{"compound": "alpha-SbO2", "method": "DFT (r2SCAN)", "mean polar LO phonon energy [meV]": 62}